* clean h-La₂O₃(0001) surface, ordered monolayer of the thiol C18H38S (R-SH → RS* + H*, R = octadecyl, H* on a surface anion), 2.99 molecules/nm², 2 per cell: rev-vdW-DF2 (remark: not checked against measurements; includes a rearrangement of the surface) energy change per molecule on reaction of the gas with the uncoated surface (negative if energy is released) -2.51 eV, reaction energy per unit area relative to the uncoated surface and gas-phase molecules (negative = favorable) -7.5 eV/nm²
* bare Al(111) substrate, ordered monolayer of the thiol C6H6S (R-SH → RS* + ½ H2, R = phenyl), 4.84 molecules/nm², 2 per cell: r2SCAN+rVV10 on rev-vdW-DF2 geometries (remark: not checked against measurements; a thicker slab binds a little more weakly) energy change per molecule on reaction of the gas with the uncoated surface (negative if energy is released) -1.29 eV
* bare monoclinic ZrO2(001), ordered monolayer of the thiol C10H5F17S (R-SH → RS* + H*, R = 1H,1H,2H,2H-perfluorodecyl, H* on a surface anion), 3.73 molecules per nm², 1 per cell: BEEF-vdW on rev-vdW-DF2 geometries (remark: not checked against measurements; the surface may rebuild to a lower form) energy change per molecule on reaction of the gas with the uncoated surface (negative if energy is released) -1.72 eV
* bare tetragonal SrTiO3(001), SrO-ended, ordered monolayer of the sulfonic acid C4H10O3S (R-SO3H → RSO3* + H*, R = butyl, H* on a surface anion), 4.95 molecules/nm², 3 per cell: BEEF-vdW on rev-vdW-DF2 geometries (remark: not checked against measurements) energy change per molecule on reaction of the gas with the uncoated surface (negative if energy is released) -2.39 eV
* bare Ta(110) substrate, ordered monolayer of the alcohol C18H38O (R-OH → RO* + ½ H2, R = octadecyl), 5.21 molecules/nm², 2 per cell: optB88-vdW on rev-vdW-DF2 geometries (remark: not checked against measurements) energy change per molecule on reaction of the gas with the uncoated surface (negative if energy is released) -4.23 eV
* bare WC(0001), ending in W, ordered monolayer of the carboxylic acid C13H26O2 (R-COOH → RCOO* + ½ H2, R = dodecyl), 4.55 molecules/nm², 1 per cell: optB88-vdW on rev-vdW-DF2 geometries (remark: not checked against measurements; a carboxylate has bent over, and binds through its carbon too) energy change per molecule on reaction of the gas with the uncoated surface (negative if energy is released) -3.37 eV
* clean rutile TiO₂(110), ordered monolayer of the carboxylic acid C7HF5O2 (R-COOH → RCOO* + H*, R = pentafluorophenyl, H* on a surface anion), 3.49 molecules/nm², 2 per cell: optB88-vdW on rev-vdW-DF2 geometries (remark: not checked against measurements; sensitive to the slab's thickness) energy change per molecule on reaction of the gas with the uncoated surface (negative if energy is released) -2.29 eV
* α-quartz SiO2(10-10) with 7.6 vicinal silanols per nm², ordered monolayer of the silanetriol C4H12O3Si (O-H* + R-Si(OH)3 → O-Si(OH)2R* + H2O, R = butyl), 3.82 molecules per nm², 1 per cell: optB88-vdW on rev-vdW-DF2 geometries (remark: not checked against measurements; the silanes aren't cross-linked) energy change per molecule on reaction of the gas with the uncoated surface (negative if energy is released) -1.09 eV
* bare W(110) substrate, ordered monolayer of the carboxylic acid C9H18O2 (R-COOH → RCOO* + ½ H2, R = octyl), 4.72 molecules/nm², 1 per cell: BEEF-vdW on rev-vdW-DF2 geometries (remark: not checked against measurements; a carboxylate has bent over, and binds through its carbon too) energy change per molecule on reaction of the gas with the uncoated surface (negative if energy is released) -2.06 eV
* bare Nb(110) substrate, ordered monolayer of the phosphonic acid C6H7O3P (R-PO(OH)2 → RPO3H* + ½ H2, R = phenyl), 3.72 molecules/nm², 2 per cell: optB88-vdW on rev-vdW-DF2 geometries (remark: not checked against measurements; a ring has leant over, and binds through its carbons; a proton has passed between the heads, so the equation gives their average form) energy change per molecule on reaction of the gas with the uncoated surface (negative if energy is released) -3.77 eV
* clean rutile SnO₂(110), ordered monolayer of the carboxylic acid C12H24O2 (R-COOH → RCOO* + H*, R = undecyl, H* on a surface anion), 4.66 molecules/nm², 2 per cell: BEEF-vdW on rev-vdW-DF2 geometries (remark: not checked against measurements; sensitive to the slab's thickness; not every molecule is bonded to the surface; protons moved, so the layer isn't quite the equation's product) energy change per molecule on reaction of the gas with the uncoated surface (negative if energy is released) -2.29 eV
* bare (10-10) surface of GaN, ordered monolayer of the phosphonic acid C7H9O3P (R-PO(OH)2 → RPO3H* + H*, R = benzyl, H* on a surface anion), 2.43 molecules/nm², 2 per cell: r2SCAN+rVV10 on rev-vdW-DF2 geometries (remark: not checked against measurements; protons moved, so the layer isn't quite the equation's product) energy change per molecule on reaction of the gas with the uncoated surface (negative if energy is released) -6.18 eV
* bare (110) surface of NiAl, ordered monolayer of the carboxylic acid C19H38O2 (R-COOH → RCOO* + ½ H2, R = octadecyl), 4.33 molecules/nm², 1 per cell: BEEF-vdW on rev-vdW-DF2 geometries (remark: not checked against measurements) energy change per molecule on reaction of the gas with the uncoated surface (negative if energy is released) -2.57 eV, substrate workfunction (WF) before SAM deposition 4.90 eV
* bare Pt(111) substrate, ordered monolayer of the thiol C12H23F3S (R-SH → RS* + ½ H2, R = 12,12,12-trifluorododecyl), 4.28 molecules/nm², 2 per cell: r2SCAN+rVV10 on rev-vdW-DF2 geometries (remark: not checked against measurements) energy change per molecule on reaction of the gas with the uncoated surface (negative if energy is released) -2.73 eV, substrate workfunction (WF) before SAM deposition 5.84 eV
* bare (100) surface of TiN, ordered monolayer of the carboxylic acid C8H8O2 (R-COOH → RCOO* + ½ H2, R = benzyl), 3.2 molecules/nm², 2 per cell: BEEF-vdW on rev-vdW-DF2 geometries (remark: not checked against measurements) energy change per molecule on reaction of the gas with the uncoated surface (negative if energy is released) -2.37 eV, substrate workfunction (WF) before SAM deposition 3.15 eV
* bare rutile GeO2(110), ordered monolayer of the phosphonic acid C4H11O3P (R-PO(OH)2 → RPO3H* + H*, R = butyl, H* on a surface anion), 4.2 molecules per nm², 3 per cell: r2SCAN+rVV10 on rev-vdW-DF2 geometries (remark: not checked against measurements; sensitive to the slab's thickness; not every molecule is bonded to the surface; protons moved, so the layer isn't quite the equation's product) energy change per molecule on reaction of the gas with the uncoated surface (negative if energy is released) -3.01 eV
* tetragonal W₂N of β-Mo₂N type, bare (001) surface, ordered monolayer of the carboxylic acid C5H10O2 (R-COOH → RCOO* + ½ H2, R = butyl), 5.46 molecules/nm², 1 per cell: rev-vdW-DF2 (remark: not checked against measurements; the uncoated surface has a lower, rebuilt form) energy change per molecule on reaction of the gas with the uncoated surface (negative if energy is released) -3.11 eV, reaction energy per unit area relative to the uncoated surface and gas-phase molecules (negative = favorable) -17.0 eV/nm²
* adsorbate-free β-phase Mo₂N(001), ordered monolayer of the thiol C12H26S (R-SH → RS* + ½ H2, R = dodecyl), 5.54 molecules/nm², 1 per cell: optB88-vdW on rev-vdW-DF2 geometries (remark: not checked against measurements; r2SCAN+rVV10's magnetism here may be an artefact; the uncoated surface has a lower, rebuilt form) energy change per molecule on reaction of the gas with the uncoated surface (negative if energy is released) -3.35 eV
* bare (110) surface of RuAl, ordered monolayer of the sulfonic acid C8H18O3S (R-SO3H → RSO3* + ½ H2, R = octyl), 3.99 molecules/nm², 1 per cell: BEEF-vdW on rev-vdW-DF2 geometries (remark: not checked against measurements; r2SCAN+rVV10's magnetism here may be an artefact) energy change per molecule on reaction of the gas with the uncoated surface (negative if energy is released) -1.88 eV, substrate workfunction (WF) before SAM deposition 4.91 eV
* bare Ni(111) substrate, ordered monolayer of the phosphonic acid C11H26NO3P (R-PO(OH)2 → RPO3H* + ½ H2, R = 11-aminoundecyl), 3.21 molecules/nm², 1 per cell: optB88-vdW on rev-vdW-DF2 geometries (remark: not checked against measurements) energy change per molecule on reaction of the gas with the uncoated surface (negative if energy is released) -2.92 eV
* adsorbate-free wurtzite-structure ZnO(10-10), ordered monolayer of the alcohol C12H26O (R-OH → RO* + H*, R = dodecyl, H* on a surface anion), 2.98 molecules/nm², 1 per cell: r2SCAN+rVV10 on rev-vdW-DF2 geometries (remark: not checked against measurements) energy change per molecule on reaction of the gas with the uncoated surface (negative if energy is released) -2.45 eV
* bare Ir(111), ordered monolayer of the sulfonic acid C8H18O3S (R-SO3H → RSO3* + ½ H2, R = octyl), 5.24 molecules per nm², 1 per cell: r2SCAN+rVV10 on rev-vdW-DF2 geometries (remark: not checked against measurements; a thicker slab probably binds a little more strongly) energy change per molecule on reaction of the gas with the uncoated surface (negative if energy is released) -1.72 eV
* bare Rh(111) substrate, ordered monolayer of the phosphonic acid C8H19O3P (R-PO(OH)2 → RPO3* + H2, R = octyl), 4.02 molecules/nm², 1 per cell: optB88-vdW on rev-vdW-DF2 geometries (remark: not checked against measurements) energy change per molecule on reaction of the gas with the uncoated surface (negative if energy is released) -1.77 eV
* bare Cu(100) substrate, ordered monolayer of the carboxylic acid C13H10O2 (R-COOH → RCOO* + ½ H2, R = biphenyl-4-yl), 5.26 molecules/nm², 2 per cell: rev-vdW-DF2 (remark: not checked against measurements) energy change per molecule on reaction of the gas with the uncoated surface (negative if energy is released) -1.51 eV, reaction energy per unit area relative to the uncoated surface and gas-phase molecules (negative = favorable) -8.0 eV/nm², substrate workfunction (WF) before SAM deposition 4.81 eV